DFT results

LAK on r2SCAN geometries run on amorphous oxide of Ga and Zn in the atomic ratio 2:1, O atom (bonded to 2 Ga and 1 Zn; 3.22 Å from the defect) at an O vacancy (charge 0; the missing O was bonded to 3 Ga; nearest metals Ga at 1.4 Å, Ga at 1.6 Å, Ga at 2.0 Å, Zn at 3.4 Å and Ga at 3.5 Å) (remark: such values missed their lab check; a learned potential made the glass) finished: ¹⁷O C_Q = -4.54 MHz